First-principles data

Compound  Space group  Method  Remark  Calculated band gap [eV]
Mo4TaS10  P1, #1  r²SCAN+rVV10  -  0.00
CoYBr  P-3m1, #164  hybrid DFT (HSE06)  -  0.00
NpY2LaO8  P2/m, #10  DFT (r2SCAN)  -  0.28
HfZnTeO6  P-31c, #163  DFT (r2SCAN)  -  2.96
Ti4ZnN3  P6_3/mmc, #194  hybrid DFT (HSE06)  -  0.00
KAgZrF6  P312  hybrid DFT (HSE06)  -  5.41
C3H9N9O  P2_1, #4  hybrid DFT (HSE06)  -  4.94
NpCe2K2S6  C2/m, #12  hybrid DFT (HSE06)  -  2.33
C18H15AgN4O4  P-1  hybrid DFT (HSE06)  -  4.26
CeVCl6  C2/m  hybrid DFT (HSE06)  -  2.34
RbCaInF6  Imma  DFT (r2SCAN)  -  5.75
Ac2NdRb3Te6  C2/m, #12  r²SCAN+rVV10  4f levels left out  1.97
C26H24N2O4  P-1, #2  hybrid DFT (HSE06)  -  4.63
LuFeTeO6  P-31c  r²SCAN+U  -  2.81
GaRuFe2  P4/mmm, #123  DFT (r2SCAN)  -  0.00
Pd5GaSb  P4/mmm  hybrid DFT (HSE06)  -  0.00
C8H8CdN6S2  P2_1/c, #14  r²SCAN+rVV10  -  4.58
ScY4S4  I4/m, #87  DFT (r2SCAN)  -  0.00
C16H13NO4S  P-1, #2  hybrid DFT (HSE06)  -  3.44
Pt9NbMg2  P4/mmm, #123  DFT (r2SCAN)  -  0.00
Cu2Fr3Cl8  C2/m, #12  hybrid DFT (HSE06)  -  0.00
WOF3  C2/m, #12  r²SCAN+U+rVV10  -  0.67
BaTeS2  Imm2  hybrid DFT (HSE06)  -  1.69
Ba3P2O2S6  P-3m1, #164  r²SCAN+rVV10  -  2.36
hexagonal Sb2Te  -  hybrid DFT (HSE06)  -  0.00
V2Eu2BaO8  R-3m, #166  hybrid DFT (HSE06)  -  1.83
CsFe(CN)3  Fm-3m  hybrid DFT (HSE06)  -  5.10
Mg6Ge2Si  Immm, #71  hybrid DFT (HSE06)  -  0.52
Pa2ThO6  P-3m1, #164  hybrid DFT (HSE06)  -  1.27
PuPbAgCl6  P4_2nm, #102  hybrid DFT (HSE06)  -  3.52
PtY3O  Cmcm, #63  DFT (r2SCAN)  -  0.00
Ag5CaSbO6  P-31c, #163  hybrid DFT (HSE06)  -  1.40